First-principles data

Within HISS, NaICl [P1] is found to have a bulk modulus B of 10 GPa. Hf2ZrC2N [I4mm] was studied in PET-OMAD-S (machine-learned potential), where its bulk modulus B equals 234 GPa. Cu4Sn2Se3STe2 [P1] was studied in DFT (r2SCAN), where its bulk modulus B equals 59 GPa. CaSrAgGa [F-43m] was studied in PET-OMAD-S (machine-learned potential), where its bulk modulus B equals 35 GPa.